## amorphous Ge29Se71
r²SCAN+rVV10 results
remark: a learned potential made the glass; this method failed its lab check; its conductivities tend to be low
100 K thermal conductivity by the Allen-Feldman (AF) method: 0.124 W/mK
150 K thermal conductivity by the Allen-Feldman (AF) method: 0.134 W/mK
200 K thermal conductivity by the Allen-Feldman (AF) method: 0.138 W/mK
250 K thermal conductivity by the Allen-Feldman (AF) method: 0.141 W/mK
400 K thermal conductivity by the Allen-Feldman (AF) method: 0.144 W/mK
500 K thermal conductivity by the Allen-Feldman (AF) method: 0.145 W/mK

## a-Hf15.8Y13.6La5.5Al1.8O63.2
r²SCAN+rVV10 results
remark: a learned potential made the glass; this method failed its lab check; its conductivities tend to be low
100 K thermal conductivity by the Allen-Feldman (AF) method: 0.416 W/mK
150 K thermal conductivity by the Allen-Feldman (AF) method: 0.567 W/mK
200 K thermal conductivity by the Allen-Feldman (AF) method: 0.675 W/mK
250 K thermal conductivity by the Allen-Feldman (AF) method: 0.750 W/mK
400 K thermal conductivity by the Allen-Feldman (AF) method: 0.864 W/mK
500 K thermal conductivity by the Allen-Feldman (AF) method: 0.898 W/mK

## a-In24.9Zn11.4Ga5.9O57.7
r²SCAN+rVV10 results
remark: a learned potential made the glass; this method failed its lab check; its conductivities tend to be low
100 K thermal conductivity by the Allen-Feldman (AF) method: 0.456 W/mK
150 K thermal conductivity by the Allen-Feldman (AF) method: 0.592 W/mK
200 K thermal conductivity by the Allen-Feldman (AF) method: 0.684 W/mK
250 K thermal conductivity by the Allen-Feldman (AF) method: 0.746 W/mK
400 K thermal conductivity by the Allen-Feldman (AF) method: 0.838 W/mK
500 K thermal conductivity by the Allen-Feldman (AF) method: 0.864 W/mK

## amorphous Sn72Al28 oxide
r²SCAN+rVV10 results
remark: a learned potential made the glass; this method failed its lab check; its conductivities tend to be low
100 K thermal conductivity by the Allen-Feldman (AF) method: 0.415 W/mK
150 K thermal conductivity by the Allen-Feldman (AF) method: 0.577 W/mK
200 K thermal conductivity by the Allen-Feldman (AF) method: 0.695 W/mK
250 K thermal conductivity by the Allen-Feldman (AF) method: 0.780 W/mK
400 K thermal conductivity by the Allen-Feldman (AF) method: 0.920 W/mK
500 K thermal conductivity by the Allen-Feldman (AF) method: 0.964 W/mK

## a-SiSe9
r²SCAN+rVV10 results
remark: a learned potential made the glass; this method failed its lab check; its conductivities tend to be low
600 K thermal conductivity by the Allen-Feldman (AF) method: 0.126 W/mK

## a-Si19.4P8.2Al5.3O67.2
r²SCAN+rVV10 results
remark: a learned potential made the glass; this method failed its lab check; its conductivities tend to be low
600 K thermal conductivity by the Allen-Feldman (AF) method: 1.01 W/mK

## a-GeTe (atomic ratio Ge:Te = 48:52)
r²SCAN+rVV10 results
remark: a learned potential made the glass; this method failed its lab check; its conductivities tend to be low
100 K thermal conductivity by the Allen-Feldman (AF) method: 0.163 W/mK
150 K thermal conductivity by the Allen-Feldman (AF) method: 0.171 W/mK
200 K thermal conductivity by the Allen-Feldman (AF) method: 0.174 W/mK
250 K thermal conductivity by the Allen-Feldman (AF) method: 0.176 W/mK
400 K thermal conductivity by the Allen-Feldman (AF) method: 0.177 W/mK
500 K thermal conductivity by the Allen-Feldman (AF) method: 0.178 W/mK

## a-BCN:H (37 at.% B, 8 at.% C, 25 at.% N and 30 at.% H, mass density 2.038 g cm⁻³)
r²SCAN+rVV10 results
remark: a learned potential made the glass; this method failed its lab check; its conductivities tend to be low
100 K thermal conductivity by the Allen-Feldman (AF) method: 0.374 W/mK
150 K thermal conductivity by the Allen-Feldman (AF) method: 0.615 W/mK
200 K thermal conductivity by the Allen-Feldman (AF) method: 0.832 W/mK
250 K thermal conductivity by the Allen-Feldman (AF) method: 1.02 W/mK
400 K thermal conductivity by the Allen-Feldman (AF) method: 1.41 W/mK
500 K thermal conductivity by the Allen-Feldman (AF) method: 1.57 W/mK